Computed values

At the r2SCAN+U level, monoclinic As1 Ca1 Co1 F1 O4 (space group C2/c) shows an electron DOS effective mass of 0.48 m0, an effective density of states in the conduction band at 300 K of 8.3e+18 per cm³, an energy separation to the next conduction band of the same spin of 0.23 eV, an effective mass of a hole (m*_h) of 12 m0, a m_dh* of 18 m0 and an effective density of states for holes at T = 300 K of 1.9e+21 per cm³.